Computed values

Calculations on the 180° domain boundary on (21-30) in wurtzite BeO (IDB* with kinks 2.5 u.c. apart, migration step = shift of the existing kinks, -4% biaxial strain ⊥ c) with PBEsol (remark: not checked against measurements) yield a domain wall energy density of 302.7 mJ/m², a Peierls barrier of the domain wall per unit area of 247.3 mJ/m² and a ΔP between the adjacent domains of 275.1 μC cm⁻².
Calculations on the Σ51 (551)[1-10] symmetric tilt grain boundary in bcc W with LAK + Landauer transport (remark: the same calculation in r2SCAN missed its lab check) yield an area-normalized resistance of 1.52 fΩ m², a mean electron reflectivity of 51.8 % and a Landauer conductance per unit area of 0.3396 ×10¹⁵ S/m².
Calculations on the etch step CF4(g) → CF2 (on 1 O) + 2 F (each on 1 Ti) (CF4 breaking its C-F bond) on clean TiO2-terminated (001) surface of tetragonal SrTiO3 (periodic surface cell, 1.21 nm² in area) with RPBE//r2SCAN+rVV10 (remark: not checked against measurements) yield an adsorption energy before reaction (negative if bound) of 0.19 eV and a reaction energy with the separated reactants as the zero of energy of -1.26 eV.
Calculations on InP (F-43m) at a substitutional Si doping level of 6.1×10²⁰ cm⁻³ (In-site dopant fraction x = 3.12%) (periodically arranged neutral impurities, cell dimensions from r2SCAN+rVV10 for the undoped crystal, no spin-orbit interaction) with LAK on r2SCAN geometries (remark: the same calculation in HSE06 missed its lab check) yield a calculated ΔEg (undoped host, same electron density, jellium background) of -0.005 eV.
Calculations on the loss of one H atom from adsorbed NH2NH to the Mo(321) surface, leaving NHNH* and H* with rev-vdW-DF2 yield a r(N···H) of the scissile bond in the transition structure of 1.35 angstrom, a ν‡ (magnitude of the imaginary frequency, fixed slab) of 1272 cm⁻¹, a net adsorbate charge at the transition state from Bader analysis of -0.80 e and a zero-point vibrational energy correction to the forward reaction barrier of -0.23 eV.
With ωB97M-V//ωB97X-D3(BJ), we obtain for the gas-phase dissociation BMe2(SiCl3)⁻ → BMe2⁻ + SiCl3 (remark: not checked against measurements) a dissociation energy D_0 of 4.84 eV.
With DLPNO-CCSD(T)/CBS//B3LYP-D4 plus ωB97M-V/SMD solvation with no outer waters and a literature proton hydration energy, we obtain for the acid–base equilibrium [Co(OH)(H2O)5]²⁺ ⇌ H⁺ + [Co(OH)2(H2O)4]⁺ in aqueous medium (remark: the same calculation in ωB97M-V/SMD missed its lab check; the method's mean absolute error on like measurements is 4.4 log units; a large T1 diagnostic) a pKa (25 °C) of 0.4.
With ωB97M-V//ωB97X-D3(BJ), we obtain for the gas-phase reaction WF6 + cyclo[NHSiH2NHSiH2] → W(cyclo[NSiH2NHSiH2])F5 + HF (second reactant: a molecular model of a silazane ring of two Si; surface modeled: silicon nitride) (remark: not checked against measurements; a structure keeps a stray imaginary mode) a 298 K reaction enthalpy of 20.1 kJ/mol, a ΔG of reaction at 100 °C and 1 bar of 23.3 kJ/mol, a ΔG of reaction at 200 °C and 1 bar of 25.1 kJ/mol, a ΔG of reaction at 300 °C and 1 bar of 27.0 kJ/mol and a ΔG of reaction at 400 °C and 1 bar of 28.9 kJ/mol.
Calculations on the first transition state in the aqueous cleavage of the Si-O bond of SiH3-OH by H3PO4 (3 further explicit waters, etchant at 1 mol/L, associative path; at this point: Si-O forms and 2 H transfers) with ωB97M-V/SMD//B3LYP-D4 yield a Wiberg bond index of the Si–O bond to the leaving group of 0.52, a central Si atomic charge (IAO) of 0.99 e, a leaving-oxygen IAO charge of -0.89 e and a WBI of the forming Si–O bond of 0.33.
With RPBE//rev-vdW-DF2, we obtain for N(CH3)2 on Si-terminated NbSi2(10-12) (remark: the same calculation in rev-vdW-DF2 missed its lab check) an E_f [CH4(g)/NH3(g)/H2(g) reference] of 1.75 eV.
With DD-PBE0 on HSE06 geometries, we obtain for a F(O) center in ZrHfO4 in Pc (polar orthorhombic phase, Hf and Zr in alternate (001) planes, charge 0, spin 1/2, on the O site with 1 Hf and 2 Zr at a mean 2.11 Å, about C1 symmetry, nucleus: Hf with 7 O at 2.04 to 2.27 Å, 3.49 Å from the atom with the most spin) a net unpaired spin inside the atomic Voronoi polyhedron of 0.006 electrons.
With PBEsol, we obtain for Au_5 cluster on TiN(111) with NH at 100% of the next-layer N sites (adsorbed without reacting with the surface) (remark: the same calculation in r2SCAN+rVV10 missed its lab check; a larger cell may hold a lower, longer shape; an idealized termination) an energy of the heaped or upright form less the flat-lying form of 0.60 eV.